| compound | space group | case | method | result | expt. |
|---|---|---|---|---|---|
| orthorhombic lead monosulfide (PbS) | Amm2 | - | r2SCAN+rVV10 | D_calc 6.940 g/cm^3; mean NN distance 2.732 angstrom; lattice constant a 4.094 angstrom; lattice parameter b 10.06 angstrom; unit-cell parameter c 8.340 angstrom; mean radius of the first coordination shell around the lead site 2.775 angstrom | PbS (galena, Fm-3m): density 7.6 g/cm³ |
| tetragonal Zn2ScPN4 | I-4 | - | PBEsol | D_calc 4.845 g/cm^3; mean NN distance 1.808 angstrom; lattice constant a 4.462 angstrom; unit-cell parameter c 9.047 angstrom; mean bond length between the Sc site and its 4 nearest neighbours 2.065 angstrom | - |
| hexagonal Zr6GaSi | P-6m2 | - | r2SCAN | D_calc 6.609 g/cm^3; mean NN distance 2.976 angstrom; lattice constant a 6.116 angstrom; unit-cell parameter c 5.005 angstrom; mean bond length between the Zr site and its 12 nearest neighbours 3.066 angstrom | - |
| CoPtAl6 | P-6m2 | - | r2SCAN | D_calc 5.853 g/cm^3; mean NN distance 2.445 angstrom; lattice constant a 4.225 angstrom; unit-cell parameter c 7.632 angstrom; mean bond length between the Pt site and its 11 nearest neighbours 2.668 angstrom | - |
| monoclinic ordered Ga0.5Al0.5N | C2/m | - | r2SCAN | D_calc 4.409 g/cm^3; mean NN distance 1.747 angstrom; lattice constant a 11.31 angstrom; lattice parameter b 3.117 angstrom; unit-cell parameter c 5.397 angstrom; interaxial angle β in the conventional cell 99.14 deg | - |
| SrO2 | Pnma | at 10 GPa | PBEsol | D_calc 5.273 g/cm^3; mean NN distance 1.735 angstrom; d_min(O–first shell) 1.458 angstrom; maximum first-shell O–neighbour separation r_max 1.458 angstrom; volume change -26.72 % | SrO2 (tetragonal, I4/mmm) at ambient pressure: density 4.78 g/cm³ (298 K) |
| orthorhombic Sr4Zr4O11 | Amm2 | - | r2SCAN | D_calc 5.292 g/cm^3; mean NN distance 2.191 angstrom; lattice constant a 8.354 angstrom; lattice parameter b 8.164 angstrom; unit-cell parameter c 8.201 angstrom; mean radius of the first coordination shell around the zirconium site 2.092 angstrom | - |
| monoclinic Mg2PbSnTe4 | P2/m | - | HSE06 | D_calc 6.165 g/cm^3; mean NN distance 3.043 angstrom; lattice constant a 7.579 angstrom; lattice parameter b 4.379 angstrom; unit-cell parameter c 7.613 angstrom; interaxial angle β in the conventional cell 109.4 deg | - |
| L21-TiNi2Al | - | -1.6% biaxial strain in the (001) plane | r2SCAN | D_calc 6.455 g/cm^3; mean NN distance 2.524 angstrom; d_min(Al–first shell) 2.524 angstrom; maximum first-shell Al–neighbour separation r_max 2.524 angstrom; ε_⊥ (normal to the (001) plane) 2.189 % | unstrained TiNi2Al (DO3, Fm-3m): density 6.38 g/cm³ |
| orthorhombic BeTl2TiTe4 | Fmm2 | - | r2SCAN | D_calc 6.554 g/cm^3; mean NN distance 2.725 angstrom; lattice constant a 12.18 angstrom; lattice parameter b 12.25 angstrom; unit-cell parameter c 19.90 angstrom; mean bond length between the Ti site and its 4 nearest neighbours 2.626 angstrom | - |
| trigonal TiV2S6 | P-31m | - | r2SCAN+rVV10 | D_calc 3.493 g/cm^3; mean NN distance 2.372 angstrom; lattice constant a 5.707 angstrom; unit-cell parameter c 5.765 angstrom; mean bond length between the V site and its 6 nearest neighbours 2.369 angstrom | - |
| orthorhombic Pt2Ni2AgRu3 | Pmm2 | - | r2SCAN | D_calc 13.96 g/cm^3; mean NN distance 2.566 angstrom | - |
| monoclinic Mg2Pb5S5Se2 | Cm | - | r2SCAN | D_calc 6.683 g/cm^3; mean NN distance 2.758 angstrom; lattice constant a 18.14 angstrom; lattice parameter b 4.087 angstrom; unit-cell parameter c 10.07 angstrom; interaxial angle β in the conventional cell 110.9 deg | - |
| LuAgS2 | I41md | - | PBEsol | D_calc 7.102 g/cm^3; mean NN distance 2.637 angstrom; lattice constant a 5.267 angstrom; unit-cell parameter c 11.70 angstrom; mean bond length between the Lu site and its 6 nearest neighbours 2.654 angstrom | - |
| monoclinic Pb5Se5O | C2/m | - | r2SCAN | D_calc 7.784 g/cm^3; mean NN distance 2.711 angstrom; lattice constant a 13.74 angstrom; lattice parameter b 5.829 angstrom; unit-cell parameter c 8.233 angstrom; interaxial angle β in the conventional cell 110.6 deg | - |
| trigonal Sn3SeTe2 | P-3m1 | - | r2SCAN | D_calc 6.257 g/cm^3; mean NN distance 3.105 angstrom; lattice constant a 4.428 angstrom; unit-cell parameter c 10.79 angstrom; mean bond length between the Sn site and its 6 nearest neighbours 3.127 angstrom | - |
| orthorhombic RuCuCo | Pmm2 | - | r2SCAN | D_calc 10.05 g/cm^3; mean NN distance 2.477 angstrom; lattice constant a 2.624 angstrom; lattice parameter b 3.692 angstrom; unit-cell parameter c 7.622 angstrom; mean bond length between the Cu site and its 12 nearest neighbours 2.582 angstrom | - |
| tetragonal Ca2ScO3F | P4/nmm | - | HSE06 | D_calc 3.281 g/cm^3; mean NN distance 2.099 angstrom; lattice constant a 4.007 angstrom; unit-cell parameter c 12.11 angstrom; mean radius of the first coordination shell around the calcium site 2.336 angstrom | - |
| tetragonal MoAu8 | I4/mmm | - | PBEsol | D_calc 18.23 g/cm^3; mean NN distance 2.833 angstrom; lattice constant a 8.807 angstrom; unit-cell parameter c 3.928 angstrom; mean bond length between the Au site and its 12 nearest neighbours 2.888 angstrom | - |
| tetragonal BeAg2HfS4 | I-42m | - | r2SCAN | D_calc 5.215 g/cm^3; mean NN distance 2.276 angstrom; lattice constant a 5.384 angstrom; unit-cell parameter c 11.68 angstrom; mean bond length between the Hf site and its 4 nearest neighbours 2.405 angstrom | - |
| orthorhombic Sr2Fe3O5 | Cmmm | spins alternating (001) planes | r2SCAN | D_calc 5.083 g/cm^3; mean NN distance 2.101 angstrom | - |
| triclinic CdSnAsP | P1 | - | r2SCAN | D_calc 5.207 g/cm^3; mean NN distance 2.570 angstrom; lattice constant a 7.417 angstrom; lattice parameter b 7.419 angstrom; unit-cell parameter c 8.362 angstrom | - |
| cubic BaFeO3 | - | +2.4% uniaxial strain along [001] | r2SCAN | D_calc 6.484 g/cm^3; mean NN distance 2.130 angstrom; d_min(O–first shell) 1.956 angstrom; maximum first-shell O–neighbour separation r_max 2.018 angstrom; avg. transverse strain ε_T -0.736 % | unstrained BaFeO3 (perovskite type): density 6.303 g/cm³ (X-ray cell volume) |
| CsRbK4Cl6 | C2/m | - | HSE06 | D_calc 2.352 g/cm^3; mean NN distance 3.212 angstrom; lattice constant a 24.00 angstrom; lattice parameter b 4.597 angstrom; unit-cell parameter c 7.973 angstrom; interaxial angle β in the conventional cell 109.4 deg | - |